Computed values

Crystal	Symmetry	Case	Method	Remark	Result
LaAuZn2Ge	I4mm	Ni substituting for Au, 1 in 5	r²SCAN	-	density of states within about 0.4 eV of the Fermi energy 0.379 states/eV per atom
InZr3N	Cmcm	P_N defect, site fraction 1/6	HSE06	-	density of states within about 0.4 eV of the Fermi energy 0.420 states/eV per atom
Mo3Mg2O8	P63mc	-	WC	doubtful: the cell's symmetry or starting geometry may have kept it from a lower structure	density of states within about 0.4 eV of the Fermi energy 0.078 states/eV per atom
Zn6CuMn	P4/mmm	-	r2SCAN+rVV10	-	density of states within about 0.4 eV of the Fermi energy 0.282 states/eV per atom; spin polarization near EF -30.28 %; largest on-site spin moment 3.697 μB
PbHf3	Pm-3m	-	r²SCAN	-	density of states within about 0.4 eV of the Fermi energy 0.933 states/eV per atom; GH 49.31 GPa; E_VRH 128.8 GPa; C11 141.2 GPa; C12 95.33 GPa; C44 81.84 GPa
Ag5MgCa	I-4m2	Cd_Mg defect, site fraction 1/4	r²SCAN	-	density of states within about 0.4 eV of the Fermi energy 0.342 states/eV per atom
TiZr2HfTe8	P2/m	-	rVV10	-	density of states within about 0.4 eV of the Fermi energy 0.416 states/eV per atom; GH 19.96 GPa; E_VRH 49.26 GPa; Poisson's ratio (Hill) 0.234
MnCrV4	P4/mmm	Mn_V^{×} defect (next to 1 Cr, 4 Mn and 9 V), cell size N_atoms = 24	r2SCAN+rVV10	-	density of states within about 0.4 eV of the Fermi energy 0.790 states/eV per atom